Computed values

- carbon impurity at the Σ5 (210)[001] symmetric tilt boundary in fcc rhodium, interstitial solute, areal density 6.19 nm⁻²: r2SCAN + Landauer transport (remark: this method missed its lab check on pure metals' clean boundaries; may not be converged) solute-induced increase in specific grain boundary resistance 0.249 fΩ m², RA 0.559 fΩ m², mean reflection coefficient for electrons 56.8 %, Landauer conductance per unit area 1.018 ×10¹⁵ S/m²
- Ne + Rh system (two neutral atoms in free space), spin treatment: unrestricted, state: lowest found: scalar-relativistic Hartree-Fock (remark: unlike r2SCAN's) twice the total spin projection (2S_z) at 0.2 Å 5, twice the total spin projection (2S_z) at 0.6 Å 3, twice the total spin projection (2S_z) at 1.8 Å 3
- Si(100)-(2×1), with one NH2 and one H on each dimer, and every NH2 on the same side of the row, aniline adsorbed, 1.18 nm² cell, gas at 10 Pa: transition-state theory on HSE06-D3(BJ)//r2SCAN+rVV10 (remark: not checked against measurements) log10(θ) at adsorption-desorption equilibrium for the intact molecule, 250 °C, reactions ignored -6.5
- gas-phase reaction Ta(NEtMe)5 → Ta(NHMe)(NEtMe)4 + C2H4: PBE0-D3(BJ) (remark: not checked against measurements) one-step enthalpic barrier at 298 K 258.9 kJ/mol, activation entropy ΔS‡ at T = 298 K and p = 1 bar for a single step -5 J/(mol K)
- amorphous Ga₂O₃ (a-Ga₂O₃), O atom (bonded to 3 Ga; 2.43 Å from the defect) at an O vacancy holding two H (charge +2; as one H on metal and a hydroxyl; the missing O was bonded to 3 Ga; nearest metals Ga at 1.8 Å, Ga at 1.9 Å, Ga at 2.4 Å, Ga at 3.1 Å and Ga at 3.5 Å): DFT (r2SCAN) (remark: not checked against measurements; a learned potential made the glass; without the cell's charged background, about 0.2 eV higher per unit of positive charge; with the core hole its sign may differ) initial-state O 1s core-level binding energy shift relative to the O average in the defect-free film 0.48 eV, change in the atom's initial-state O 1s binding energy on introducing the defect 0.37 eV
- OH-terminated amorphous Al₂O₃ (7.2 OH nm⁻²), full inhibitor layer of acetylacetone (enol) (bound by Hacac + OH* → C5H7O2* + H2O), 1.11 nm² surface unit cell, packing density 3.6 molecules/nm²: r2SCAN+rVV10 (remark: this method missed its lab check on layers' densities and losses; one patch of a glass that a learned potential made; the slab has a lower form) reaction energy per molecule, averaged over the layer -0.31 eV, reaction energy for reinstating the most weakly bound molecule in the layer 0.06 eV
- cubic Al (space group Fm-3m, no. 225), substitutional-interstitial Mo-N pair (Mo on the Al site), 108-site supercell, pair separation 4.29 Å, 1 common host neighbor, N coordinated by 4 Al: DFT (r2SCAN) d_min(N-Al) 1.85 Å
- monoclinic HfO₂, interstitial nickel atom, charge +2, defect conc. 1E20 cm-3, w/o free-carrier scattering: r2SCAN + T-matrix and Boltzmann transport (remark: this method missed its lab check on dopants that give free carriers; the defect's scattering is probably a little low; the host's anharmonic force constants fit less well than usual) average inverse phonon lifetime due to defects at 1.5 THz 3.3 ns⁻¹, average inverse phonon lifetime due to defects at 2 THz 8.2 ns⁻¹, average inverse phonon lifetime due to defects at 3 THz 42 ns⁻¹, average inverse phonon lifetime due to defects at 4 THz 73 ns⁻¹, average inverse phonon lifetime due to defects at 6 THz 110 ns⁻¹, average inverse phonon lifetime due to defects at 8 THz 93 ns⁻¹
- C15 LuIr₂, r2SCAN-optimized geometry: DFT-PBEsol G/A (ballistic) across (001) 0.346 ×10¹⁵ S/m², G/A (ballistic) across (110) 0.332 ×10¹⁵ S/m², G/A (ballistic) across (111) 0.333 ×10¹⁵ S/m²
- Ag, substitutional aluminum atom: DFT-PBEsol (remark: this method missed its lab check) ΔEf at a hydrostatic volume change ΔV/V0 = -1.5% -16 meV, ΔEf at a hydrostatic volume change ΔV/V0 = +1.5% 15 meV, strain-induced change in formation energy, (111) biaxial strain of -2% -36 meV, strain-induced change in formation energy, (111) biaxial strain of +2% 20 meV, change in defect formation energy at -1% strain under uniaxial stress along [100] -2 meV, change in defect formation energy at +1% strain under uniaxial stress along [100] 0 meV
- a-InGaZnO (In:Ga:Zn = 1:1:2) with one O atom replaced by N, original O-site coordination: 1 Zn + 3 In at 1.97, 2.12, 2.17 and 2.30 Å, respectively: HSE06 (relaxed in HSE06) (remark: a learned potential made the glass; not checked against measurements, and a related check on crystals missed; one site in one model) effective correlation energy U_eff -0.30 eV
- bare Mo(110) versus amorphous Si3N4 with 4.3 NH2 and 4.3 NH per nm², initial uptake of bis(cyclopentadienyl)dihydridomolybdenum after the inhibitor bis(dimethylamino)dimethylsilane (100 Pa; a full layer wherever it stays), precursor at 10 Pa: transition-state theory on rev-vdW-DF2//r2SCAN+rVV10 (no better than guessing on published processes) (remark: this method missed its lab check on sticking probabilities; first steps on ideal surfaces, not a film's selectivity; one patch of a glass that a learned potential made; the slab has a lower form; this approach missed its lab check on selectivity; uptake on Mo(110) is rough) decadic logarithm of the uptake rate ratio r(Mo(110))/r(Si₃N₄) at 150 °C 5.2, decadic logarithm of the uptake rate ratio r(Mo(110))/r(Si₃N₄) at 250 °C 4.3, decadic logarithm of the uptake rate ratio r(Mo(110))/r(Si₃N₄) at 350 °C 3.7
- the gas-phase reaction Y(iPr-fmd)3 + NH3 → Y(NH2)(iPr-fmd)2 + HiPr-fmd, iPr-fmd: N,N'-diisopropylformamidinato: transition-state theory on PBE0-D3(BJ) (remark: not checked against measurements; the saddle lies below the separated products; the barrier from the reactants' complex may be much higher) lg(k′/s⁻¹) at 200 °C and 100 Pa coreactant partial pressure, pseudo-first-order -1.6, lg(k′/s⁻¹) at 300 °C and 100 Pa coreactant partial pressure, pseudo-first-order 0.8, lg(k′/s⁻¹) at 400 °C and 100 Pa coreactant partial pressure, pseudo-first-order 2.5
- single N-for-O substitution in a low-density model of amorphous InGaZnO₄ at 5.24 g/cm³, O site, d(O–Zn) = 2.02, 2.04 Å and d(O–In) = 2.22, 2.23 Å in the pristine structure: HSE06 (relaxed in HSE06) (remark: a learned potential made the glass; not checked against measurements, and a related check on crystals missed; one site in one model; includes a lasting rearrangement of the glass) effective correlation energy U_eff -0.35 eV
- α-quartz SiO₂ (space group P3₂21, no. 154), substitutional rhenium impurity at the silicon site, M_tot = 1 μ_B at q = 0, M_tot = 2 μ_B at q = -1, metastable state at q = -1: HISS (remark: such values missed their lab check) vertical emission energy for radiative capture of an electron by the defect in charge state 0 0.95 eV, vertical photoionization energy for electron emission from charge state -1 3.94 eV, vertical emission energy for radiative capture of a hole by the defect in charge state -1 5.03 eV, E_abs for hole photoemission to the valence band from q = 0 (vertical) 8.02 eV
- the aqueous cleavage of the Zr-O bond of Zr(OH)3-OSi(OH)3 (a cluster model of a silicate of Zr) by HCl, 3 further explicit waters, etchant at 1 mol/L, its parts already together, a path on which the metal first binds the new group: LC-ωPBE-D3(BJ)/SMD//B3LYP-D4 (remark: this method missed its lab check; the change with temperature is unreliable; the vibrations don't confirm a saddle; the metal has fewer neighbors than in many solids, so may react far more easily than its film; the metal may hold too few waters; ωB97M-V's barriers on metals are below measured ones; forms with a further bridge, which can be much lower, were left out) base-10 logarithm of the per-bond Eyring rate in s⁻¹ at 80 °C and a pre-associated etchant concentration of 1 mol L⁻¹ 2.6
- Mo(110) with a terrace Cl density of 0.9 per nm², etch step *MoOCl3 + *Cl → MoOCl4(g) (the Mo is an adatom, and takes Cl from the terrace), periodic surface cell, 1.12 nm² in area: RPBE//r2SCAN+rVV10 (remark: not checked against measurements) reaction energy including product desorption 4.68 eV, energy of reaction forming the adsorbed product, lowest-energy structure found 0.81 eV, energy cost of releasing the gaseous product from its lowest adsorbed form found 3.87 eV
- (2×2)-O/Ru(0001) (0.25 ML, hcp hollow), reacted SiH2(NMe2)2 (split into C4H12N2Si (on O and Ru) and 2 × H (on Ru)), adsorbed at a surface density of 0.99 × 10¹⁴ per cm²: r2SCAN on r2SCAN+rVV10 geometries (remark: other products may be lower) work function with the adsorbate present 4.28 eV
- Ru(CH2C(CH)CH2) adsorbed on Al-terminated RuAl(100) precovered with 1.9 tmm per nm², 1.07 nm² cell, tmm: trimethylenemethane: rev-vdW-DF2 closest Ru(ads)–Al(surf) contact 2.48 Å, shortest bond from adsorbate Ru to surface Ru 2.98 Å, closest C(ads)–Al(surf) contact 2.13 Å, ruthenium–carbon bond length in the adsorbate 2.06 Å, longest C–C bond in the adsorbed species 1.46 Å
- the reaction CH3NHCHCH2* → CH3NHCCH2* + H* on Ni(111): r2SCAN+rVV10//rev-vdW-DF2 (remark: not checked against measurements) ΔE of reaction with adsorbates at infinite separation -0.08 eV
- splitting of the silicon model compound SiF₃-SiH₃ at the Si-Si bond by HF in water, with 3 extra explicit water molecules and 1 M etchant, via an associative route other than the lowest route identified: r2SCAN-D4/SMD//B3LYP-D4 (remark: this method missed its lab check) Gibbs energy of activation at 25 °C taken as the largest increase from the reactants or any preceding minimum 95.3 kJ/mol
- trigonal Ta₂N (space group P-31m, no. 162), silicon diffusing interstitially: DFT (r2SCAN) (remark: not checked against measurements) migration energy in the (001) plane 2.22 eV, barrier to long-range 3D migration 3.02 eV, E_sol of Si at the highest saddle point (μ_Si = E_bulk) 6.54 eV, energy cost of the true interstitial over the most stable form, where it replaces a host atom on its site 0.41 eV, direct interstitial hopping barrier (no intermediate substitutional configuration) 1.81 eV
- gaseous HfCl3(OSiH3), name: trichloro(siloxo)hafnium: ωB97M-V//ωB97X-D3(BJ) energy change of the cation on relaxation from the neutral geometry -0.64 eV
- ZnO in the P63mc structure containing 8.8×10²⁰ zirconium impurities per cubic centimeter on 2.08% of the zinc lattice positions, non-SOC calculation, ordered array of neutral impurities, host at its undoped r2SCAN lattice constants: LAK on r2SCAN geometries (remark: not checked against measurements) Fermi level relative to the conduction band minimum 1.405 eV